First-principles data

| Compound | Symmetry | Functional | Remark | Magnetic moment [μB per atom] |
|---|---|---|---|---|
| SrAg₂Se₂ | P3̄m1, No. 164 | r²SCAN | - | 0.00 |
| Ti₂SnO₆ | P3̄1m, No. 162 | r²SCAN+U+rVV10 | - | 0.00 |
| Cs₂P₃ | Fmmm, No. 69 | r²SCAN | - | 0.00 |
| Ti5Ge3 | P63/mcm | r²SCAN | - | 0.00 |
| Ba3Ru2O7 | I4/mmm | r²SCAN | the magnetic order is undecided | 0.34 |
| beryllium nitride | Ia3̄, No. 206 | r²SCAN | - | 0.00 |
| K3PtH5 | P4/mbm | r²SCAN | - | 0.00 |
| Fe₂GaO₂(BO₃) | Pbam, No. 55 | r²SCAN+U | the magnetic order is undecided | 0.44 |